First-principles data

B3LYP-D4/C-PCM run on the second transition state in the aqueous cleavage of the Ga-N bond of GaF2(H2O)-NHGa(OH)2(H2O) (a cluster model of GaN) by H2O2 (keeping its O-O bond), 3 further explicit waters, etchant at 1 mol/L, a path on which the metal first binds the new group; at this point: Ga-N breaks finished: Ga–N_LG distance (LG: leaving group) = 3.059 Å, imag. freq. (abs. value) = 119 cm^-1